Computed values

## cubic perovskite RbPaO3
DFT-HSE06 results
theoretical least direct gap: 5.23 eV

## tetragonal technetium dioxide (space group P4_2/mnm, No. 136)
DFT-r2SCAN results
volume: 11.1 Å³/atom